{"formula": "kesterite copper zinc tin sulfide", "case": "Sb substitutional on Sn (Sb_Sn), substituted fraction x = 1/4", "xc": "DFT (PBEsol)", "substitutional energy [eV]": 1.2}